- Mg2TaN3 in C2/m: r2SCAN (remark: without LO-TO splitting) highest phonon wavenumber at q = 0 (without LO–TO splitting) 730 1/cm
- LiBa4Sb3O12 in Im-3m: r2SCAN volume per atom 14.0 Å³ per atom
- NaSr2Rh in R-3m: r2SCAN net magnetization 0.00 μ_B/atom
- ThSb2 in I4/mmm: r2SCAN lowest principal value of ρe-ph at 300 K from the r2SCAN functional 22.11 micro-ohm cm, r2SCAN electrical resistivity anisotropy ratio (max/min) 1.86, phonon-limited resistivity at 77 K from the Ziman formula (r2SCAN) 5.36 micro-ohm cm, temperature coefficient of resistivity (TCR) due to electron-phonon scattering at 300 K, calculated with r2SCAN 0.34 % per K, electron momentum relaxation time at 300 K (Drude model) 11.2 fs, Drude plasma frequency calculated with r2SCAN 4.08 eV
- PtHf2Se4S2 in P-3m1: HSE06 calculated Eg (direct) 1.78 eV
- sodium hydrosulfide in P21/m: rev-vdW-DF2 density 1.83 g/cm^3, E_hull (compound itself excluded from the hull) -82 meV/atom; vs measured: NaHS (rhombohedral, R-3m): density 1.79 g/cm³
- NaNb3Au2 in P4/mmm: phonons alone in PBEsol, at 300 K electron λ_mfp(300 K) 4.5 nm
- VCrSi4 in Cmmm: r2SCAN (remark: the magnetic order is undecided) net magnetization 0.09 μ_B/atom
- BaInO3 in Pm-3m: r2SCAN density 6.58 g/cm^3, E_hull (compound itself excluded from the hull) 140 meV/atom, cohesive energy 4.60 eV atom⁻¹, electronic DOS g(EF) 0.61 per eV per atom
- Na2BaPb in F-43m: r2SCAN net magnetization 0.00 μ_B/atom
- LaThTaO6 in P-62c: r2SCAN calculated Eg (direct) 4.62 eV
- CaZn12 in I4/mmm: r2SCAN rigidity modulus 44.3 GPa, Young modulus 112 GPa